DFT results

Crystal; Symmetry; Functional; Remark; net magnetization [Bohr magnetons per atom]
S2 Se1 Tm2; P1, no. 1; r²SCAN; 4f moments left out; 0.00
Ti2Br3F3; Amm2; r2SCAN+rVV10; the magnetic order is undecided; 0.25
potassium bisulfate (KHSO4); P2_1, no. 4; r2SCAN+rVV10; -; 0.00
F6 Mn1 Na1 Rb2; I4/mmm, no. 139; GGA-PBE; -; 0.40